Computed values

Within hybrid DFT (HSE06), a complex of a silicon-on-aluminum substitution and an oxygen self-interstitial in alpha-Al2O3 [R-3c, rhombohedral] (charge 0, spin 1/2, about C1 symmetry, nucleus: O with 1 Si at 1.70 Å and 3 Al at 1.90 to 2.02 Å, 2.08 Å from the atom with the most spin) (remark: this charge is never the stable one) is found to have a ¹⁷O hyperfine coupling (A_xx + A_yy + A_zz)/3 of -41.7 MHz, a uniaxial hyperfine constant b of the oxygen-17 nucleus (A∥ = a + 2b) of -7.48 MHz, a ¹⁷O quadrupole coupling constant of 2.22 MHz, a η_EFG of 0.85, a Voronoi spin population of the atom of 0.042 electrons and a net s-electron spin within the atom's projector augmented-wave sphere of 0.005 electrons.

Within PBEsol on HSE06 geometries, a rhodium-on-hafnium substitution in monoclinic HfO2 [P21/c, monoclinic] (charge +1, spin 1, about C1 symmetry, nucleus: O with 1 Rh at 2.14 Å and 3 Hf at 2.17 to 2.37 Å, 2.14 Å from the atom with the most spin) is found to have a ¹⁷O hyperfine coupling (A_xx + A_yy + A_zz)/3 of -1.70 MHz, a uniaxial hyperfine constant b of the oxygen-17 nucleus (A∥ = a + 2b) of -3.50 MHz, a ¹⁷O quadrupole coupling constant of -4.14 MHz and a Voronoi spin population of the atom of 0.038 electrons.

A complex of an iron-on-gallium substitution and a lithium-on-gallium substitution in monoclinic Ga2O3 (charge 0, spin 5/2, on the Ga site with 4 O at a mean 1.84 Å and the Ga site with 6 O at a mean 2.00 Å, about C1 symmetry, nucleus: O with 2 Ga at 1.85 to 1.97 Å and 1 Fe at 1.93 Å, 1.93 Å from the atom with the most spin) was studied in DD-PBE0 on HSE06 geometries, where its ¹⁷O hyperfine coupling (A_xx + A_yy + A_zz)/3 equals -10.4 MHz, its uniaxial hyperfine constant b of the oxygen-17 nucleus (A∥ = a + 2b) equals -1.08 MHz, its ¹⁷O quadrupole coupling constant equals 5.51 MHz and its Voronoi spin population of the atom equals 0.072 electrons.

Within r²SCAN on HSE06 geometries, a tellurium-on-oxygen substitution in alpha-quartz O2Si (charge +1, spin 1/2, about C1 symmetry, nucleus: O with 2 Si at 1.59 to 1.63 Å, 3.19 Å from the atom with the most spin) (remark: in a test radical the isotropic part was over 25% off the all-electron value) is found to have a ¹⁷O hyperfine coupling (A_xx + A_yy + A_zz)/3 of -1.66 MHz and a uniaxial hyperfine constant b of the oxygen-17 nucleus (A∥ = a + 2b) of -3.07 MHz.

Within hybrid DFT (HSE06), a molybdenum-on-zirconium substitution in monoclinic O2Zr (charge +1, spin 1/2, about C1 symmetry, nucleus: O with 1 Mo at 1.93 Å and 2 Zr at 2.15 to 2.24 Å, 1.93 Å from the atom with the most spin) is found to have a ¹⁷O hyperfine coupling (A_xx + A_yy + A_zz)/3 of 0.35 MHz, a uniaxial hyperfine constant b of the oxygen-17 nucleus (A∥ = a + 2b) of -6.60 MHz, a ¹⁷O quadrupole coupling constant of -3.13 MHz, a η_EFG of 0.39, a Voronoi spin population of the atom of 0.030 electrons and a p-orbital spin population in the atom's PAW sphere of 0.012 electrons.

Y on Zr's site in HfZrO4 [Pc] (polar orthorhombic phase, Hf and Zr in alternate (001) planes, charge +1, spin 1, about C1 symmetry, nucleus: O with 2 Hf at 2.06 to 2.34 Å, 1 Zr at 2.18 Å and 1 O at 2.34 Å, 2.93 Å from the atom with the most spin) was studied in hybrid DFT (HSE06) (remark: a lower, rearranged state exists), where its ¹⁷O hyperfine coupling (A_xx + A_yy + A_zz)/3 equals -22.0 MHz, its uniaxial hyperfine constant b of the oxygen-17 nucleus (A∥ = a + 2b) equals -25.5 MHz, its ¹⁷O quadrupole coupling constant equals -5.06 MHz, its η_EFG equals 0.36, its Voronoi spin population of the atom equals 0.330 electrons and its net s-electron spin within the atom's projector augmented-wave sphere equals 0.008 electrons.

Ti on Hf's site next to a vacancy of O in HfSiO4 [I41/amd] (charge +1, spin 1/2, about Cs symmetry, nucleus: O with 1 Si at 1.65 Å, 1 Hf at 2.19 Å and 1 Ti at 2.19 Å, 2.19 Å from the atom with the most spin) was studied in DD-PBE0 on HSE06 geometries, where its ¹⁷O hyperfine coupling (A_xx + A_yy + A_zz)/3 equals 5.34 MHz, its uniaxial hyperfine constant b of the oxygen-17 nucleus (A∥ = a + 2b) equals -1.32 MHz and its Voronoi spin population of the atom equals 0.018 electrons.